When tetragonal Ga3PAs2 (space group No. 119) is calculated with PBEsol+D3, the lowest zone-center optical phonon frequency (negative if imaginary) is 69.61 1/cm.
When manganese aluminum boride MAB phase is calculated with WC (remark: doubtful: it includes the strain energy of another functional's geometry), the formation energy from the elements is -0.49 eV per atom.
We ran GGA-PBEsol on MoAu8 (space group I4/mmm) and found that its formation energy from the elements is 0.17 eV per atom.
When Ba2RuNbO6 (space group P4/mmm) (P4/mmm order with 67% unlike pairs) is calculated with HSE (remark: doubtful: a missing or small moment may come from starting with too little spin, or none), the maximum local spin moment is 0.000 Bohr magnetons.
We ran HLE17 on rhombohedral H6NiO3F3 (space group No. 160) and found that its calculated bandgap is 0.00 eV.
When SrBi2S4 (space group R3m) (R3m order with 20% unlike pairs) is calculated with r2SCAN+D3(BJ), the density ρ is 5.780 g/cm3 and the mean NN distance is 2.793 Å.
We ran PET-OMat-S (machine-learned potential) on orthorhombic BaAlCuTe2Se (space group No. 36) and found that its lowest zone-center optical phonon frequency (negative if imaginary) is 29.02 1/cm.
When orthorhombic SiNiGe (space group No. 62) is calculated with GGA-PBEsol, the formation energy from the elements is -0.19 eV per atom.
We ran GGA-PBEsol on tetragonal CrFe5Al2 (space group No. 139) and found that its lowest zone-center optical phonon frequency (negative if imaginary) is 182.6 1/cm.
We ran r²SCAN on tetragonal Yb4Bi2O (space group No. 139) and found that its formation energy from the elements is -1.97 eV per atom.
We ran GGA-PBEsol on hexagonal YGaGe (space group No. 194) (remark: without LO-TO splitting) and found that its highest optical phonon frequency at Γ is 269 1/cm.
When ZnMn2TiO6 (space group R3) is calculated with r²SCAN, the net magnetization is 0.20 μB per atom.
We ran LDA on rhombohedral LiOsF6 (space group No. 148) (remark: doubtful: it includes the strain energy of another functional's geometry) and found that its formation energy from the elements is -2.23 eV per atom.
We ran HSE on monoclinic YFeIn (space group No. 12) (at a pressure of 6 GPa) (remark: doubtful: it relaxed to a cell whose proportions differ from the given one's by over 8%) and found that its average DOS within approximately ±0.2 eV of the Fermi level is 0.406 states/eV per atom, its electron spin polarization in an energy window around EF is 3.02 % and its maximum local spin moment is 2.841 Bohr magnetons.
When orthorhombic Tl2PdF3Br (space group No. 38) ([001], [100] shear strain component = +6.75%) is calculated with HSE (remark: doubtful), the directionally averaged hole effective mass (harmonic mean) is 1.365 mₑ.
When orthorhombic Ba4AgAuO6 (space group No. 63) (at a pressure of 15 GPa) is calculated with GGA-PBEsol, the electron effective mass is 0.81 mₑ.